We ran r²SCAN on Nb₁₅MgC₈ (space group No. 8) (spin-restricted) and found that its volume is 14.1 Å³/atom.
When Li₂RbAsSe₄ (space group No. 121) is calculated with r2SCAN+rVV10, the volume is 26.4 Å³/atom.
When Pa15TaN16 (space group Im-3m) (no spin) is calculated with r²SCAN, the volume is 14.8 Å³/atom.
When AlEr₃N (space group No. 221) is calculated with r²SCAN, the volume is 20.6 Å³/atom.